{"compound": "AgCuAl2S4", "space_group": "I-42m, no. 121", "system": "+0.5% (001) biaxial strain", "method": "SCAN", "average electron effective mass [m_0]": 0.24}
{"compound": "In2O3", "space_group": "C2/m", "method": "HSE06", "theoretical electronic band gap [eV]": 2.05, "experiment": "In2O3 (bixbyite, Ia-3): band gap 2.9 eV"}
{"compound": "KRbNaHoF6", "space_group": "P4/nmm, no. 129", "method": "PBEsol", "net spin moment [Bohr magnetons per atom]": 0.40}
{"compound": "TeAs2", "space_group": "P-3m1, no. 164", "system": "[1-100] axis strained uniaxially by +0.75%", "method": "rev-vdW-DF2", "volume [Å³ per atom]": 25.1}
{"compound": "PtCuGaAl", "space_group": "F-43m, no. 216", "method": "r2SCAN", "ΔH_f [eV atom⁻¹]": -0.49}
{"compound": "Zn2ScAl3O8", "space_group": "Cm, no. 8", "method": "MACE-MPA-0 (machine-learned potential)", "min. optical phonon freq. at Γ (imag. as negative) [1/cm]": 108.8}
{"compound": "ordered Mg1.5Cd0.5Ag", "space_group": "P4/mmm, no. 123", "method": "PBEsol", "remark": "doubtful: the k-mesh, or the interpolation on it, may be too coarse", "electronic DOS in a window of about ±0.2 eV centered on the Fermi energy [states/eV per atom]": 0.276}
{"compound": "Y4AuHg", "space_group": "P4/mmm, no. 123", "method": "PBEsol", "second-order elastic constant C33 [GPa]": 62.46, "second-order elastic constant C44 [GPa]": 31.93, "ν (Hill average)": 0.322, "polycrystalline longitudinal elastic wave velocity v_l [km/s]": 3.348, "transverse acoustic velocity v_T in polycrystalline form [km/s]": 1.714, "θ_D from elastic constants [K]": 192.4}
{"compound": "SnHfWS6", "space_group": "P3m1, no. 156", "method": "TPSS", "electronic DOS in a window of about ±0.2 eV centered on the Fermi energy [states/eV per atom]": 0.201}
{"compound": "Co2Cu3Ni3", "space_group": "Pm", "method": "PET-OMat-S (machine-learned potential)", "volume [Å³ per atom]": 11.1}
{"compound": "C4H12F4O2Se2Sn2", "space_group": "P-1, no. 2", "system": "at 1 GPa", "method": "DD-r2SCANH", "theoretical electronic band gap [eV]": 6.19}
{"compound": "Ga2Si2S5O", "space_group": "Cm", "method": "r2SCAN", "ΔH_f [eV atom⁻¹]": -0.85}